Calculated properties

- CaMg6Gd (P-6m2): hybrid DFT (HSE06) volume per atom 26.3 Å3/atom
- Cs3H8Pd2Rb (P-4): mBEEF CBM effective mass 1.09 mₑ
- AlGaS4Sr (P4/nbm), (101) slab, d_slab = 9.2 Å: DFT (PBEsol) conduction band minimum below the vacuum level 3.57 eV
- AlCoFe4, (110) surface slab, about 8 Å thick, with gallium in place of the outermost aluminum: AM05 N(E) within ~0.2 eV of EF 0.897 states/eV per atom, spin polarisation of the electronic states near the Fermi level -46.33 %, maximum spin magnetic moment on a single atom 2.745 Bohr magnetons
- CsMo2O8V (P-3m1): PBEsol+DMFT long-time d-shell moment in the paramagnet (maximum over sites) 1.851 Bohr magnetons, max. d-shell μ_inst 2.115 Bohr magnetons
- Sc2NO (C2/c): WC N(E) within ~0.4 eV of EF 0.262 states/eV per atom
- Mo3S2Se3Te (Cm), 2D sheet, 1-layer slab: rev-vdW-DF2 (remark: doubtful) hole effective mass (harmonic mean over directions) 9.109 mₑ
- CrInO6Sr3 (R-3c), cadmium replacing indium, on 1 of 4 sublattice sites: DD-RSH-CAM (remark: not the ground state; doubtful: the run may have ended in a false, metastable or unconverged electronic or spin state) calculated largest energy gap near the Fermi level 4.098 eV, calculated highest occupied to lowest unoccupied eigenvalue gap 0.000 eV, maximum spin magnetic moment on a single atom 2.662 Bohr magnetons